Simulation summary

Crystal  Symmetry  System  Functional  Remark  Result  expt.
Ba2TiNbO6  Fm-3m  -  MACE-MPA-0 (machine-learned potential)  without LO-TO splitting  highest optical phonon frequency at Γ 608 cm-1  -
TiNb2N3  C2/m  Immm order  DFT (PBE)  -  average DOS within approximately ±0.4 eV of the Fermi level 0.448 states/eV per atom; energy relative to the ordered C2/m structure 0.768 meV/atom  -
Mo6GaP  Pm-3  -  WC  -  average DOS within approximately ±0.2 eV of the Fermi level 0.439 states/eV per atom  -
Pb2HfTiO6  P4mm  +0.8% biaxial strain in the (001) plane  DFT (PBE)  -  calculated lowest direct bandgap 2.030 eV  -
HfVN2  P4/mmm  -  SevenNet-0 (machine-learned potential)  -  B_0 287 GPa  -
SnSi3Ge4  I212121  -  optB88-vdW  doubtful: it includes the strain energy of another functional's geometry  ΔE_f 0.08 eV per atom  -
Au10InBi intermetallic  C2, monoclinic  -  PET-OMat-S (machine-learned potential)  -  lowest zone-centre optic mode frequency (negative when imaginary) 25.69 cm-1  -
cubic perovskite barium stannate  -  -  DFT (LDA)  -  mass per unit volume 7.327 g/cm3; avg. NN distance r_NN 2.220 Å; cell length a 4.100 Å; average distance from the Sn site to its 6 nearest neighbors 2.050 Å  density 7.24 g/cm³ (cubic, 298 K), a = 4.116 Å (cubic perovskite)
ZrSSe  -  sheet  DFT (LDA)  -  ΔE_f -1.52 eV per atom  -
strontium tin arsenide SrSn2As2  R-3m, rhombohedral  biaxially strained by -0.8% in the (0001) plane  revPBE+D3(BJ)  -  ΔE vs. the undeformed cell 1.166 meV/atom; avg. in-plane stress (+ = tension) -0.876 GPa  -
zirconium diselenide  -  two-dimensional structure  DFT (PBE)  -  electron affinity 5.12 eV  -
Ag3Cu3Sn2  Pm  +1.6% biaxial strain in the (001) plane  DFT (r2SCAN)  -  average DOS within approximately ±0.2 eV of the Fermi level 0.233 states/eV per atom; ΔE vs. the undeformed cell 2.097 meV/atom; avg. in-plane stress (+ = tension) 1.216 GPa  -